| Compound | Case | Functional | Remark | Result |
|---|---|---|---|---|
| amorphous oxide of In and Zn in the atomic ratio 1:3 | Zn atom (bonded to 5 O; to 4 O without the defect; 3.03 Å from the defect) at interstitial H (charge -1; as H on metal; nearest metals Zn at 1.6 Å, Zn at 1.9 Å, In at 2.9 Å, Zn at 3.0 Å and Zn at 3.0 Å) | LAK on r2SCAN geometries | such values missed their lab check; a learned potential made the glass; usually not the lowest form at this charge | ⁶⁷Zn quadrupolar coupling constant C_Q -18.8 MHz |
| hydroxylated (101) face of α-cristobalite (SiO₂) bearing 4.9 Q³ silanols per nm² | etch step (*O)HfF3 + HF(g) → *OH + HfF4(g) (HF breaking the last Hf-O back bond; once the site has reacted with 2 HF; Hf in place of the reacting Si atom; the site also has a dative bond to *OH), lateral cell size: 1.63 nm² | transition-state theory on RPBE//r2SCAN+rVV10 | r2SCAN+rVV10 missed its lab check on barriers; the products lie above the transition state; the reference surface relaxed to a lower form | log10 of the reaction rate per free site in s⁻¹ from the gas phase at 1 Torr and 250 °C -2.7; log10 of the reaction rate per free site in s⁻¹ from the gas phase at 1 Torr and 600 °C -1.0; common logarithm of the rate coefficient in s⁻¹ for crossing the barrier from the adsorbed state at 25 °C -2.4; common logarithm of the rate coefficient in s⁻¹ for crossing the barrier from the adsorbed state at 250 °C 3.6; common logarithm of the rate coefficient in s⁻¹ for crossing the barrier from the adsorbed state at 600 °C 6.7 |